Computed values

| crystal | case | method | remark | result |
|---|---|---|---|---|
| parallel-plate capacitor of wurtzite-type Al₀.₆₇Sc₀.₃₃N(0001) with both Pt(111) plates grounded | 8 cation planes thick, ordered alloy with zigzag chains of the rarer cation, fcc Pt strained to fit the film, abrupt single-domain model, with 1/3 H added for each outermost cation at its top interface | LDA on r2SCAN+rVV10 geometries | not checked against measurements | difference between the polarities in the two interfaces' mean electron barrier (polarized up minus down) -0.09 eV; energy difference between the polarities (polarized up minus down) 0.14 J/m² |
| a shorted capacitor of polar (Pca21) Hf0.5Zr0.5O2 (001) between Ti-ended TiN(111) electrodes | 8 cation planes thick, ordered alloy, rock-salt TiN strained to fit the film, abrupt single-domain model, polarization counted from cubic fluorite, with 1 O added for each outermost cation at its top interface | PBEsol on r2SCAN+rVV10 geometries | not checked against measurements; a band edge is near the Fermi level in r2SCAN+rVV10, so carriers may spill into the film | difference between the polarities in the two interfaces' mean electron barrier (polarized up minus down) -0.33 eV |
| short-circuited Pt(001)/PbTiO₃(001)/Pt(001) capacitor with a tetragonal P4mm film | 17 cation planes thick, ending in PbO, fcc Pt strained to fit the film, abrupt single-domain model, with Sr in place of all the outermost cations at its top interface | RPBE on r2SCAN+rVV10 geometries | not checked against measurements; carriers spilled into the film in r2SCAN+rVV10, so barriers and fields reflect a pinned band edge, not the interface | difference between the polarities in the two interfaces' mean electron barrier (polarized up minus down) -0.72 eV |
| ferroelectric Pca2_1 Hf₀.₅Zr₀.₅O₂(001) film sandwiched between Mo(110) electrodes under short-circuit conditions | 8 cation planes thick, ordered alloy, bcc Mo strained to fit the film, abrupt single-domain model, polarization counted from cubic fluorite, with Al in place of all the outermost cations and 1/2 O removed for each outermost cation at its top interface | TASK on r2SCAN+rVV10 geometries | not checked against measurements | difference between the polarities in the two interfaces' mean electron barrier (polarized up minus down) -0.92 eV |